Simulation summary

Tetrakis(dimethylamido)hafnium adsorbed on a full inhibitor layer of aniline (bound by aniline + OH* → C6H6N* + H2O; 4.6 per nm²) on hydroxylated m-HfO2(-111) (2.3 terminal OH/nm², 2.3 bridging OH/nm²) (1.31 nm² slab cell, gas phase at 10 Pa) was studied in transition-state theory on optB88-vdW//r2SCAN+rVV10 (remark: not checked against measurements; with estimated vibrations), where its log10 of the equilibrium fractional coverage by the intact molecule, ignoring reactions (250 °C) equals -7.9.